PBE run on tetragonal perovskite lead(II) titanate finished: hole effective mass (harmonic mean over directions) = 0.596 mₑ
r2SCAN run on AlN (aluminium nitride), +1.2% shear strain between [0001] and [11-20] finished: hole effective mass (harmonic mean over directions) = 0.708 mₑ, energy relative to the unstrained structure = 0.581 meV atom⁻¹, σ_shear = 1.490 GPa
PBEsol run on GaAlO3 [Cm] finished: hole effective mass (harmonic mean over directions) = 3.823 mₑ
PBEsol run on TaNb3N4 [C2], +2.25% shear strain between [100] and [001] (remark: doubtful: the k-points may have missed a band edge, or a crossing of bands) finished: hole effective mass (harmonic mean over directions) = 0.817 mₑ
revTPSS run on Sb2STe2 [Cm] (remark: doubtful: the gap is so narrow that the bands may be inverted) finished: hole effective mass (harmonic mean over directions) = 0.255 mₑ
r2SCAN+D3(BJ)-ATM run on ordered Hf0.5Zr0.5GeO4 [Cm] finished: hole effective mass (harmonic mean over directions) = 2.850 mₑ
PBE run on high tridymite (silicon(IV) oxide), +1.6% biaxial strain in the (10-10) plane (remark: doubtful) finished: hole effective mass (harmonic mean over directions) = 1.481 mₑ
PBEsol run on defect chalcopyrite zinc indium selenide finished: hole effective mass (harmonic mean over directions) = 0.218 mₑ
r2SCAN run on ScPb2NbO6 [Pmm2], +1.6% uniaxial strain along [010], other dimensions held (remark: doubtful) finished: hole effective mass (harmonic mean over directions) = 0.582 mₑ
GLLB-SC run on ordered Si0.5Ge0.5 [P3m1], at 1 GPa finished: hole effective mass (harmonic mean over directions) = 0.169 mₑ
PBE run on ScInGaN3 [C2/m] finished: hole effective mass (harmonic mean over directions) = 0.467 mₑ
PBE run on Sn2LaTaO6 [C2/m] (remark: doubtful) finished: hole effective mass (harmonic mean over directions) = 1.041 mₑ
PBEsol run on Na3Cu5O4 [Cm] finished: hole effective mass (harmonic mean over directions) = 0.920 mₑ
PBE+D4 run on ordered Ga0.5Al0.5P0.25As0.75 [Cm], -2% uniaxial strain along [100] finished: hole effective mass (harmonic mean over directions) = 0.200 mₑ
MS2 run on SnHf2SiO8 [P2] (remark: doubtful) finished: hole effective mass (harmonic mean over directions) = 1.930 mₑ
PBEsol+D3 run on ordered CdS0.4Se0.4Te0.2 [I-4m2] finished: hole effective mass (harmonic mean over directions) = 0.214 mₑ, G_H = 12.86 GPa, VRH Young's modulus = 36.18 GPa, elastic stiffness coefficient c11 = 87.68 GPa, elastic stiffness coefficient c12 = 47.92 GPa
optB88-vdW run on CaPbHfTiO6 [Pm], at 6 GPa (remark: doubtful) finished: hole effective mass (harmonic mean over directions) = 0.913 mₑ
LDA+U run on Pb3Ti2SnO9 [Pm], +0.75% biaxial strain in the (001) plane finished: hole effective mass (harmonic mean over directions) = 0.592 mₑ
PBEsol run on Ga2B3P5 [Imm2], +1.2% uniaxial strain along [001] (remark: doubtful: the gap is so narrow that the bands may be inverted) finished: hole effective mass (harmonic mean over directions) = 0.302 mₑ
GLLB-SC run on Pb3GeSSe2Te, sheet, +1.5% uniaxial strain along a shortest lattice vector, other dimensions held finished: hole effective mass (harmonic mean over directions) = 0.303 mₑ
PBEsol run on LiGeTaO5 [C2/c] (remark: doubtful) finished: hole effective mass (harmonic mean over directions) = 3.640 mₑ
rev-vdW-DF2 run on SrSn3O4 [Cm] (remark: doubtful) finished: hole effective mass (harmonic mean over directions) = 1.187 mₑ
PBEsol run on ordered Mg0.25Zn0.75O [P3m1], -1% biaxial strain in the (11-20) plane finished: hole effective mass (harmonic mean over directions) = 0.624 mₑ, energy relative to the unstrained structure = 1.436 meV atom⁻¹, average in-plane stress (tensile positive) = -1.759 GPa
LDA run on SnPbBr4 [P2/m] finished: hole effective mass (harmonic mean over directions) = 0.876 mₑ